Computed values

hybrid DFT (HSE06) gives La4CuIn3 in Pmm2 (uniaxially strained by +1% along [010], zero transverse strain) a D(E) averaged from about 0.2 eV below to about 0.2 eV above E_F of 0.707 states/eV per atom, a strain energy of 0.663 meV atom⁻¹ and a uniaxial stress (tension positive) of 0.609 GPa.
DFT (PBEsol) predicts that Zr5Co4Cu in P4/mmm has a D(E) averaged from about 0.2 eV below to about 0.2 eV above E_F of 1.107 states/eV per atom, a modulus of rigidity (Hill average) of 37.99 GPa, a VRH Young's modulus of 105.5 GPa, a C11 of 211.1 GPa, a C12 of 142.8 GPa and a C13 of 124.0 GPa.
rVV10 predicts that HfPt2Se5Te in P3m1 (under biaxial strain of -1.6% in the (0001) plane) has a D(E) averaged from about 0.2 eV below to about 0.2 eV above E_F of 0.134 states/eV per atom, a strain energy of 5.099 meV atom⁻¹ and a half-trace of the in-plane stress tensor (compression negative) of -2.132 GPa.
hybrid DFT (HSE06) gives Mg3SnS4 in P4/mmm (+5.4% shear strain between [100] and [001]) a D(E) averaged from about 0.2 eV below to about 0.2 eV above E_F of 0.015 states/eV per atom, a strain energy of 6.705 meV atom⁻¹ and a τ of 2.022 GPa.
optB86b-vdW predicts that Nb3C2 in C2/m has a D(E) averaged from about 0.2 eV below to about 0.2 eV above E_F of 0.522 states/eV per atom.
DFT (PBEsol) predicts that NaCl-type ScSe (under biaxial strain of +2% in the (001) plane) has a D(E) averaged from about 0.2 eV below to about 0.2 eV above E_F of 0.627 states/eV per atom, a mean carrier speed at the Fermi energy of 6.371 10⁵ m/s, a strain energy of 11.37 meV atom⁻¹ and a half-trace of the in-plane stress tensor (compression negative) of 4.332 GPa.
hybrid DFT (HSE06) predicts that alpha-FeSi2 (under biaxial strain of -2.4% in the (001) plane) has a D(E) averaged from about 0.2 eV below to about 0.2 eV above E_F of 0.269 states/eV per atom, a mean carrier speed at the Fermi energy of 3.289 10⁵ m/s, a strain energy of 21.28 meV atom⁻¹ and a half-trace of the in-plane stress tensor (compression negative) of -12.51 GPa.
hybrid DFT (HSE06) gives Ni2Cu2Al in I4/mmm (remark: doubtful: it relaxed to a cell whose proportions differ from the given one's by over 8%) a D(E) averaged from about 0.2 eV below to about 0.2 eV above E_F of 0.215 states/eV per atom.